| compound | system | theory | remark | O 1s BE (vs. E$_{vac}$ of the adsorbate-free surface, one-point calibration to experiment) [eV] | O 1s binding energy shift relative to the substrate peak [eV] |
|---|---|---|---|---|---|
| bare (001) surface of monoclinic HfO$_{2}$ | surface O atom (bonded to 2 Hf, and to Al of the adsorbate; 0.1 Å above the adsorbate-free surface's top heavy atom; one of 2 alike) beside reacted AlMe2(OiPr) (split into C4H10AlO (on Hf and O) and CH3 (on Hf)), adsorbed at an areal density of 0.95/nm² | HSE06 ΔSCF on r2SCAN+rVV10 geometries | its lab check passed, but had no case like this; the surface is metastable, as it has a lower form; other products may be lower | 536.12 | 0.07 |